Calculated properties

Sn3GeS6Se2 (space group P3m1); r2SCAN0+SOC; calculated direct band gap 2.209 eV